WC gives Ti3Nb3Al2C4 [P3m1, No. 156] a density of states within about 0.4 eV of the Fermi level of 0.359 states/eV per atom.
PBE+U gives barium iron molybdate (Ba2FeMoO6) [I4/mmm, No. 139] a density of states within about 0.4 eV of the Fermi level of 0.192 states/eV per atom, a spin polarisation near the Fermi level of -85.46 % and a largest spin moment on one atom of 3.976 μB. In the lab, it shows an ordered moment of 0.38 μB (tetragonal double perovskite, for Fe, 290 K, at room temperature, far below saturation value, neutron diffraction Rietveld).
LAK predicts that FePt2Mn [Pmmm, No. 47] (ε_[010] = -3%, uniaxial) has a density of states within about 0.4 eV of the Fermi level of 0.400 states/eV per atom and a largest spin moment on one atom of 3.911 μB.
PBEsol predicts that B6N5Sb [Cm, No. 8] (remark: doubtful) has a density of states within about 0.4 eV of the Fermi level of 0.141 states/eV per atom.
PBE+D3(BJ) predicts that SnPt3SSe7 [P3m1, No. 156] ((0001) in-plane biaxial strain of +2.4%, no out-of-plane cell relaxation) has a density of states within about 0.4 eV of the Fermi level of 0.220 states/eV per atom, an energy relative to the unstrained cell of 15.59 meV/atom and a mean in-plane stress, positive in tension of 4.745 GPa.
LDA gives Pt4S3Se5 [P3m1, No. 156] a density of states within about 0.4 eV of the Fermi level of 0.225 states/eV per atom.
PBE+D3(BJ) gives AlB5N3P3 [Amm2, No. 38] (external pressure of 6 GPa) (remark: doubtful) a density of states within about 0.4 eV of the Fermi level of 0.125 states/eV per atom.
PBEsol gives W3MnCo4P4 [Pm, No. 6] ((010) biaxial strain, ε = +0.8%) a density of states within about 0.4 eV of the Fermi level of 0.722 states/eV per atom, a spin polarisation near the Fermi level of -1.71 %, a largest spin moment on one atom of 2.656 μB and an energy relative to the unstrained cell of 1.064 meV/atom.
WC gives NbNi9In2 [P4/mmm, No. 123] (in the unit cell of NbNi9Al2) (remark: doubtful) a density of states within about 0.4 eV of the Fermi level of 0.497 states/eV per atom.
PBE+D3(BJ) gives AlB7N6P2 [Pm, No. 6] (external pressure of 1.5 GPa) a density of states within about 0.4 eV of the Fermi level of 0.119 states/eV per atom.
PBE+D3(BJ) predicts that TiSnS4 [Cm, No. 8] ((100) biaxial strain, ε = -1%) has a density of states within about 0.4 eV of the Fermi level of 0.190 states/eV per atom, an energy relative to the unstrained cell of 1.926 meV/atom and a mean in-plane stress, positive in tension of -1.427 GPa.
PBE+D3(BJ) gives Zr4SSe6Te [P3m1, No. 156] ((0001) biaxial strain, ε = +0.5%) a density of states within about 0.4 eV of the Fermi level of 0.171 states/eV per atom, an energy relative to the unstrained cell of 0.473 meV/atom and a mean in-plane stress, positive in tension of 0.581 GPa.
r2SCAN gives SnSTe [P3m1, No. 156] (ε_[0001] = +3%, uniaxial) a density of states within about 0.4 eV of the Fermi level of 0.273 states/eV per atom.
LDA gives TiSn2PtS8 [P2/m, No. 10] (ε_[100] = -1.5%, uniaxial) a density of states within about 0.4 eV of the Fermi level of 0.186 states/eV per atom.
PBE gives Ta3W2Cr3N4 [P4mm] (+2.4% biaxial strain in the (001) plane, other dimensions held) a density of states within about 0.4 eV of the Fermi level of 0.428 states/eV per atom, an energy relative to the unstrained cell of 30.68 meV/atom and a mean in-plane stress, positive in tension of 17.02 GPa.
r2SCAN predicts that Hf3Ti2WN6 [Pm, No. 6] has a density of states within about 0.4 eV of the Fermi level of 0.355 states/eV per atom.
PBE gives FeCuIr4Se8 [F-43m] (-0.5% uniaxial strain along [001]) (remark: not the ground state) a density of states within about 0.4 eV of the Fermi level of 0.487 states/eV per atom, a spin polarisation near the Fermi level of -15.31 %, a largest spin moment on one atom of 2.988 μB, an energy relative to the unstrained cell of 0.159 meV/atom and a uniaxial stress, positive in tension of -0.491 GPa.
r2SCAN predicts that nickel germanide (NiGe) [Pnma, No. 62] (in the unit cell of RhGe) has a density of states within about 0.4 eV of the Fermi level of 0.391 states/eV per atom.
rev-vdW-DF2 gives TiTaNbC3 [P-3m1, No. 164] (P-3m1-ordered, unlike-pair fraction 33%) a density of states within about 0.4 eV of the Fermi level of 0.325 states/eV per atom.
r2SCAN+rVV10 predicts that V2Mo2SSe7 [P3m1, No. 156] (in the unit cell of Nb2Mo2SSe7) has a density of states within about 0.4 eV of the Fermi level of 0.168 states/eV per atom, a spin polarisation near the Fermi level of 16.35 % and a largest spin moment on one atom of 1.173 μB.
PBEsol gives NiMn [P4/mmm] (-0.75% uniaxial strain along [001]) (remark: doubtful) a density of states within about 0.4 eV of the Fermi level of 0.937 states/eV per atom.
AM05 gives Na2PF [P3] (+0.75% uniaxial strain along [0001]) a density of states within about 0.4 eV of the Fermi level of 0.390 states/eV per atom.
LDA predicts that Fe3PdPt3Ni5 [Pmmm] has a density of states within about 0.4 eV of the Fermi level of 0.993 states/eV per atom, a spin polarisation near the Fermi level of -49.81 % and a largest spin moment on one atom of 2.980 μB.
r2SCAN predicts that ZrNbN2 [R-3m, No. 166] has a density of states within about 0.4 eV of the Fermi level of 0.380 states/eV per atom.